H6 I1 K1 N2 (C2/c, no. 15) was studied in r²SCAN+rVV10, where its in-plane effective electron mass m*e,∥ equals 0.40 m_e, its density of states effective mass for electrons equals 0.39 m_e, its NC (300 K) equals 6.2e+18 per cm³, its energy offset of the second conduction band from the first equals 1.77 eV, its hole effective mass equals 3.9 m_e and its in-plane hole effective mass equals 10 m_e.